According to r2SCAN, K on Si's site in beta-Si3N4 in P63/m (charge -3, K relaxed off the site, like an interstitial beside a vacancy) (remark: rough, as a distortion around the defect is nearly unstable) has a stretching force constant between K and N (the nearest N among the neighbors of K and of its starting site) of 4.6 eV/Å², a stretching force constant between K and N (the 2nd nearest N among the neighbors of K and of its starting site) of 2.9 eV/Å², a stretching force constant between K and N (the 3rd to 4th nearest N among the neighbors of K and of its starting site) of 1.6 eV/Å² and a stretching force constant between K and N (the 5th nearest N among the neighbors of K and of its starting site) of -0.2 eV/Å².